Simulation summary

Compound	Space group	Theory	Energy of formation [eV/atom]
Tl2ZnSiTe4	No. 121	r2SCAN meta-GGA	-0.36